Simulation summary

[transition-state theory on optB88-vdW//r2SCAN+rVV10] clean TiN (100) facet, reaction 2 CH3SO3* → C2H6SO3* + SO3* at a full inhibitor layer of methanesulfonic acid (bound by MeSO3H → CH3SO3* + ½ H2; 5.6 per nm²), 1.78 nm² cell (remark: r2SCAN+rVV10 missed its lab check on layers' densities and losses; with estimated vibrations): log10 of the rate constant of the forward reaction in s⁻¹ (250 °C) = -11.0